[DFT (r2SCAN)] Zn3Ag/amorphous HfO2 stack (remark: a learned potential made the glass; this method failed a lab check: effective work function on HfO₂): effective workfunction Φ_eff = 4.02 eV
[DFT (r2SCAN)] MoPt/amorphous HfSiO4 stack (remark: a learned potential made the glass; this method failed a lab check: effective work function on HfO₂): effective workfunction Φ_eff = 4.60 eV
[DFT (r2SCAN)] HfTi/amorphous ZrO2 stack (remark: a learned potential made the glass; this method failed a lab check: effective work function on HfO₂): effective workfunction Φ_eff = 3.69 eV
[DFT (r2SCAN)] Hf3In/amorphous ZrO2 stack (remark: a learned potential made the glass; this method failed a lab check: effective work function on HfO₂): effective workfunction Φ_eff = 3.64 eV
[DFT (r2SCAN)] AgRu/amorphous SiO2 stack (remark: a learned potential made the glass): effective workfunction Φ_eff = 3.94 eV, Φm of the separated electrode = 4.08 eV, unrelaxed Wad = 0.210 J/m^2
[DFT (r2SCAN)] Ru3La/amorphous HfO2 stack (remark: a learned potential made the glass; this method failed a lab check: effective work function on HfO₂): effective workfunction Φ_eff = 3.50 eV
[DFT (r2SCAN)] CoMg/amorphous ZrO2 stack (remark: a learned potential made the glass; this method failed a lab check: effective work function on HfO₂): effective workfunction Φ_eff = 3.58 eV
[DFT (r2SCAN)] FeTc/amorphous Al2O3 stack (remark: a learned potential made the glass; this method failed a lab check: effective work function on HfO₂): effective workfunction Φ_eff = 4.36 eV
[DFT (r2SCAN)] Zr3Ti/amorphous Al2O3 stack (remark: a learned potential made the glass; this method failed a lab check: effective work function on HfO₂): effective workfunction Φ_eff = 3.69 eV
[DFT (r2SCAN)] Ni3Ir/amorphous ZrO2 stack (remark: a learned potential made the glass; this method failed a lab check: effective work function on HfO₂): effective workfunction Φ_eff = 4.46 eV
[DFT (r2SCAN)] HfMg on amorphous Al2O3 (remark: a learned potential made the glass; this method failed a lab check: effective work function on HfO₂): effective workfunction Φ_eff = 3.45 eV
[DFT (r2SCAN)] Ti3Nb on amorphous ZrO2 (remark: a learned potential made the glass; this method failed a lab check: effective work function on HfO₂): effective workfunction Φ_eff = 3.79 eV
[DFT (r2SCAN)] Cd/amorphous ZrO2 stack (remark: a learned potential made the glass; this method failed a lab check: effective work function on HfO₂): effective workfunction Φ_eff = 3.79 eV
[DFT (r2SCAN)] Re3Bi on amorphous ZrO2 (remark: a learned potential made the glass; this method failed a lab check: effective work function on HfO₂): effective workfunction Φ_eff = 4.43 eV
[DFT (r2SCAN)] Co3Ir on amorphous Al2O3 (remark: a learned potential made the glass; this method failed a lab check: effective work function on HfO₂): effective workfunction Φ_eff = 4.76 eV
[DFT (r2SCAN)] IrRu/amorphous Al2O3 stack (remark: a learned potential made the glass; this method failed a lab check: effective work function on HfO₂): effective workfunction Φ_eff = 4.54 eV
[DFT (r2SCAN)] Ta3Co/amorphous SiO2 stack (remark: a learned potential made the glass): effective workfunction Φ_eff = 3.90 eV, Φm of the separated electrode = 4.03 eV, unrelaxed Wad = 2.17 J/m^2
[DFT (r2SCAN)] ReSi3/amorphous Al2O3 stack (remark: a learned potential made the glass; this method failed a lab check: effective work function on HfO₂): effective workfunction Φ_eff = 4.19 eV
[DFT (r2SCAN)] V3Ba/amorphous HfO2 stack (remark: a learned potential made the glass; this method failed a lab check: effective work function on HfO₂): effective workfunction Φ_eff = 3.37 eV
[DFT (r2SCAN)] Al3Y/amorphous HfO2 stack (remark: a learned potential made the glass; this method failed a lab check: effective work function on HfO₂): effective workfunction Φ_eff = 3.40 eV
[DFT (r2SCAN)] Ru3Co on amorphous ZrO2 (remark: a learned potential made the glass; this method failed a lab check: effective work function on HfO₂): effective workfunction Φ_eff = 4.48 eV
[DFT (r2SCAN)] HfY on amorphous ZrO2 (remark: a learned potential made the glass; this method failed a lab check: effective work function on HfO₂): effective workfunction Φ_eff = 3.64 eV
[DFT (r2SCAN)] CoZr on amorphous HfO2 (remark: a learned potential made the glass; this method failed a lab check: effective work function on HfO₂): effective workfunction Φ_eff = 3.45 eV
[DFT (r2SCAN)] Ti3Tc/amorphous ZrO2 stack (remark: a learned potential made the glass; this method failed a lab check: effective work function on HfO₂): effective workfunction Φ_eff = 3.83 eV
[DFT (r2SCAN)] TiZr/amorphous SiO2 stack (remark: a learned potential made the glass): effective workfunction Φ_eff = 3.71 eV, Φm of the separated electrode = 3.42 eV, unrelaxed Wad = 3.71 J/m^2
[DFT (r2SCAN)] TaZn on amorphous SiO2 (remark: a learned potential made the glass): effective workfunction Φ_eff = 4.00 eV, Φm of the separated electrode = 4.06 eV, unrelaxed Wad = 0.583 J/m^2
[DFT (r2SCAN)] MgNi/amorphous SiO2 stack (remark: a learned potential made the glass): effective workfunction Φ_eff = 3.26 eV, Φm of the separated electrode = 3.29 eV, unrelaxed Wad = 1.09 J/m^2
[DFT (r2SCAN)] Nb on amorphous HfO2 (remark: a learned potential made the glass; this method failed a lab check: effective work function on HfO₂): effective workfunction Φ_eff = 3.74 eV
[DFT (r2SCAN)] CrTi/amorphous Al2O3 stack (remark: a learned potential made the glass; this method failed a lab check: effective work function on HfO₂): effective workfunction Φ_eff = 3.70 eV
[DFT (r2SCAN)] Nb3Au/amorphous ZrO2 stack (remark: a learned potential made the glass; this method failed a lab check: effective work function on HfO₂): effective workfunction Φ_eff = 4.00 eV
[DFT (r2SCAN)] Cu on amorphous ZrO2 (remark: a learned potential made the glass; this method failed a lab check: effective work function on HfO₂): effective workfunction Φ_eff = 4.07 eV
[DFT (r2SCAN)] AuLa/amorphous SiO2 stack (remark: a learned potential made the glass): effective workfunction Φ_eff = 3.26 eV, Φm of the separated electrode = 2.59 eV, unrelaxed Wad = 2.00 J/m^2